First-principles data

monolayer MoS2 on a polar monolayer of CuBiP2S6 (2×2 on 1×1 cells, the polar layer strained to fit, as the polar layer's dipole switches from away from MoS2 to toward it) was studied in HSE06 on r²SCAN+rVV10 geometries (remark: not checked against measurements), where its change in the valence band offset (MoS2's edge minus the polar layer's) equals -0.228 eV and its change in the mean electrostatic potential at MoS2's atoms relative to the polar layer's equals 0.284 V.